## delta-WN (#187), (112̄0) surface, thickness t = 7.2 Å
PBE results
mean density of states in a window of roughly ±0.2 eV centred on E_F: 0.645 states/eV per atom

## B2NP (P3m1), neutral P-on-N antisite, 36-atom cell
PBEsol results
mean outward relaxation of the nearest neighbours around the defect: 0.240 Å
maximum atomic displacement in the host lattice: 0.262 Å

## ordered AlP₀.₅As₀.₅ (#156), (112̄0) surface, thickness t = 7.9 Å
HSE06 results
CBM depth below vacuum: 3.68 eV

## CuAgS (#63), (100) surface, thickness t = 3.9 Å
PBEsol results
avg. NN distance r_NN: 2.217 Å
separation of the film's two opposite outermost atomic planes: 3.037 Å
minimum atomic pair distance r_min: 2.149 Å

## YLaO₃ (#155), strontium at the yttrium position, substitution level 1/6
PBEsol results
ΔE_sub: 3.98 eV

## ordered Hf₀.₆Zr₀.₄N (#12)
PBE results
length of lattice vector a: 5.587 Å
b: 3.231 Å
cell parameter along the c axis: 13.32 Å

## ZnSiN₂ (#160), carbon at the nitrogen position (next to 1 Si), substitution level 1/14
LDA results
remark: doubtful: the moment doesn't fit the electron count, so bands are partly filled on this k-mesh
net magnetic moment of the simulation cell (spin only): 0.777 μB
maximum atom-resolved spin moment: 0.289 μB

## rock salt ZrN
LAK results
mean density of states in a window of roughly ±0.4 eV centred on E_F: 0.320 states/eV per atom

## ordered Mg₀.₅Cd₀.₅GeO₃ (#146)
SevenNet-0+D3(BJ) (machine-learned potential) results
elastic tensor component C44: 50.43 GPa
ω_max(Γ) of the simulation cell: 676.5 cm⁻¹
Poisson's ratio ν_H in the Hill approximation: 0.318
longitudinal sound velocity v_l (polycrystalline): 6.541 km/s
transverse sound velocity v_t of the polycrystalline aggregate: 3.382 km/s
Debye temperature Θ_D from the average sound velocity: 512.1 K

## Ni, (111) surface, thickness t = 18.0 Å
PBEsol results
surface energy γ: 2.31 J m⁻²
lab value: Ni (Fm-3m): mean surface energy 1.86 J/m² (in ultra high vacuum or helium)

## TlNi₂S₂ (#139), chlorine at the sulfur position, substitution level 1/10
PBEsol results
mean density of states in a window of roughly ±0.4 eV centred on E_F: 0.663 states/eV per atom

## BiSb₅Se₂Te₇ (#8)
r2SCAN+D3(BJ) results
formation energy: -0.18 eV/atom

## HfSnO4 (Cmmm), (100) surface, 10.2 Å film
LDA results
CBM depth below vacuum: 6.53 eV

## Ti₃NbSi₄ (#47)
PBEsol results
mean density of states in a window of roughly ±0.4 eV centred on E_F: 0.623 states/eV per atom

## rock salt TiC (#225), neutral titanium monovacancy, 32-atom cell, Ti-rich growth conditions
MACE-MPA-0 (machine-learned potential) results
formation energy: 7.61 eV

## Sc3AlN4 (Pmmm), under +0.75% of biaxial strain in the (100) plane ({110} on the underlying cubic axes)
PBEsol results
theoretical maximum gap around the Fermi energy: 0.220 eV
theoretical energy of the lowest unoccupied state relative to the highest occupied state: 0.220 eV